DFT results

PBEsol gives Al substituting for Si in Ti10Ge3Si3 (P-62m) (1 in 6) a density of states within about 0.4 eV of the Fermi level of 0.718 states/eV per atom.
PBEsol gives a neutral C vacancy in Zr3CN2 (P-6m2) (36-atom cell) a density of states within about 0.4 eV of the Fermi level of 0.293 states/eV per atom.
HSE06 gives the neutral Se vacancy (site 5 of 5) in NbMo₃S₃Se₅ (Cm) (24-site supercell) a density of states within about 0.4 eV of the Fermi level of 0.264 states/eV per atom.
PBEsol gives IrCuAl (I4mm) a density of states within about 0.4 eV of the Fermi level of 0.351 states/eV per atom.